DFT results

At the DFT (r2SCAN) level, the zirconium osmium silicide ZrOsSi (Pnma, orthorhombic) shows an interband ε2 at 3 eV of 17 and an interband ε2 at 5 eV of 13. At the DFT (r2SCAN) level, the copper aluminum silicide Cu5Al2Si (Pbam, orthorhombic) shows an interband ε2 at 3 eV of 11 and an interband ε2 at 5 eV of 7.8. At the DFT (r2SCAN) level, V6NiSi (Pm-3) shows an interband ε2 at 0.5 eV of 88, an interband ε2 at 0.75 eV of 66, an interband ε2 at 1 eV of 65, an interband ε2 at 1.25 eV of 63, an interband ε2 at 1.5 eV of 54 and an interband ε2 at 2 eV of 32. At the DFT (r2SCAN) level, Mg2AgSn (P4/mmm) shows an interband ε2 at 3 eV of 14 and an interband ε2 at 5 eV of 2.9. At the DFT (r2SCAN) level, the Sr-Ag-Zn compound Sr2AgZn2 (C2/m, monoclinic) shows an interband ε2 at 0.5 eV of 100, an interband ε2 at 0.75 eV of 51, an interband ε2 at 1 eV of 32, an interband ε2 at 1.25 eV of 22, an interband ε2 at 1.5 eV of 14 and an interband ε2 at 2 eV of 8.9. At the DFT (r2SCAN) level, the Zr-Pt compound Zr3Pt2 (P4/mbm, tetragonal) shows an interband ε2 at 3 eV of 10 and an interband ε2 at 5 eV of 8.9. At the DFT (r2SCAN) level, the La-Mg-Zn compound LaMg6Zn6 (Immm, orthorhombic) shows an interband ε2 at 0.5 eV of 87, an interband ε2 at 0.75 eV of 67, an interband ε2 at 1 eV of 58, an interband ε2 at 1.25 eV of 54, an interband ε2 at 1.5 eV of 54 and an interband ε2 at 2 eV of 26. At the DFT (r2SCAN) level, the lanthanum rhodium iridium germanide La2Rh3IrGe4 (P-4m2, tetragonal) shows an interband ε2 at 0.5 eV of 35, an interband ε2 at 0.75 eV of 26, an interband ε2 at 1 eV of 25, an interband ε2 at 1.25 eV of 20, an interband ε2 at 1.5 eV of 17 and an interband ε2 at 2 eV of 16. At the r2SCAN+rVV10 level, ZrTeS (Pm, monoclinic) shows an interband ε2 at 0.5 eV of 18, an interband ε2 at 0.75 eV of 7.8, an interband ε2 at 1 eV of 7.3, an interband ε2 at 1.25 eV of 8.1, an interband ε2 at 1.5 eV of 7.0 and an interband ε2 at 2 eV of 9.5. At the DFT (r2SCAN) level, Sc4GeSe3 (I4/mmm, tetragonal) shows an interband ε2 at 0.5 eV of 20, an interband ε2 at 0.75 eV of 6.4, an interband ε2 at 1 eV of 3.9, an interband ε2 at 1.25 eV of 4.9, an interband ε2 at 1.5 eV of 6.2 and an interband ε2 at 2 eV of 8.3. According to DFT (r2SCAN), CaMgPtGa (Amm2) has an interband ε2 at 0.5 eV of 81, an interband ε2 at 0.75 eV of 75, an interband ε2 at 1 eV of 38, an interband ε2 at 1.25 eV of 25, an interband ε2 at 1.5 eV of 16 and an interband ε2 at 2 eV of 12. According to DFT (r2SCAN), SrZn2Ge2 (I4/mmm) has an interband ε2 at 0.5 eV of 12, an interband ε2 at 0.75 eV of 9.6, an interband ε2 at 1 eV of 9.7, an interband ε2 at 1.25 eV of 13, an interband ε2 at 1.5 eV of 20 and an interband ε2 at 2 eV of 25.